{"compound": "SC16 gallium arsenide", "system": "neutral As-site vacancy, 32-atom simulation cell, As-rich chemical potentials", "method": "PET-OMAD-S (machine-learned potential)", "defect formation energy [eV]": 2.05}